Formula & System & Functional & Remark & Result \\
\hline
Ru(0001), with a quarter layer of O in hcp hollows (2×2) & gain peak (mostly the symmetric C-H stretch of CH3 bonded to Ru) in the infrared difference spectrum (after less before, reacting groups only, field normal to the surface, 20 cm-1 line width) of the step InMe3 → InMe2* + Me*, 1.0 nm² cell & r²SCAN+rVV10 & not checked against measurements; the product may have lower forms & IR intensity gain per cell, expressed as a single line of equal peak height 16 km/mol \\
Sb at the coincidence-site-lattice interface Cu(111)/bcc Ta(110) & substituting on the most compressed Cu site, one solute atom per 0.78 nm², matched at 14:10 surface cells, rotated by 10.2°, Ta strained by 3.1% and -2.7% & r²SCAN & not checked against measurements; an idealized interface, with no sites tried inside the Ta & solute segregation energy, referenced to a substitutional site in bulk Cu (negative values favour segregation) 0.12 eV \\
the first transition state in the aqueous cleavage of the Si-C bond of Si(OH)3-CH3 (a cluster model of a low-k organosilicate) by acid hydrolysis with H3O⁺ & 2 further explicit waters, etchant at 1 mol/L, dissociative path; at this point: Si-C breaks and H transfer & ωB97M-V/SMD//B3LYP-D4 & - & Wiberg bond order between the central Si and the leaving C 0.44; IAO charge on the central Si atom 1.94 e; leaving C atom charge (IAO) -0.92 e \\
bare rutile GeO$_2$(110) & ordered monolayer of the alcohol C12H26O (R-OH → RO* + H*, R = dodecyl, H* on a surface anion) & optB88-vdW on rev-vdW-DF2 geometries & not checked against measurements; sensitive to the slab's thickness; a small difference, which magnifies errors; at one density or more, protons moved, so the layer isn't quite the equation's product & ΔE$_{rxn}$ per additional molecule for a coverage change from 2.80 to 3.74 nm⁻² (exothermic if negative) -2.7 eV; ΔE$_{rxn}$ per additional molecule for a coverage change from 3.74 to 4.20 nm⁻² (exothermic if negative) -1.3 eV \\